First-principles data

* Na3Zn4InF12 in Pmc21: r2SCAN+rVV10 self-trapped hole level depth 2.67 eV, hole self-trapping energy 1.14 eV
* (12-32)-oriented RbBO2 surface in R-3c: r2SCAN surface energy 0.37 J m-2
* KNaNi2Rh2AlSi3 in P4/nmm: r2SCAN+rVV10 modulus of elasticity in shear 21 GPa, Young's modulus 52 GPa
* (10-10)-oriented hexagonal SrNiO3 surface in P6_3/mmc, non-spin-polarized: r2SCAN surface energy 0.72 J m-2
* Pd2CuAl3 intermetallic in P-3m1, neutral Cu monovacancy (VCu), Cu-rich: r2SCAN formation energy E_f 0.22 eV
* AgIn31P31I in R3m: r2SCAN+rVV10 volumetric mass density 4.79 g/cm3, energy relative to the most stable decomposition products 23 meV atom⁻¹, cohesion energy 3.40 eV per atom
* Sr3SnSe4 in I-43m: r2SCAN volumetric mass density 4.79 g/cm3, energy relative to the most stable decomposition products 35 meV atom⁻¹, cohesion energy 4.20 eV per atom
* calcium scandium gallium oxide CaScGaO4 in Pnma: r2SCAN volume 11.0 A^3/atom
* copper vanadium oxide CuV2O6 in Pbcn, (310) surface: r2SCAN+U+rVV10 surface energy 0.85 J m-2
* Cd3InSbTe3 in R3m, neutral Cd monovacancy (VCd), Cd-rich: r2SCAN+rVV10 formation energy E_f 2.08 eV
* gold gallium oxide AuGaO2 in P6_3/mmc: r2SCAN volume 12.0 A^3/atom
* KLa2CuMo4O16 in P1: r2SCAN net magnetization 0.00 μ_B/atom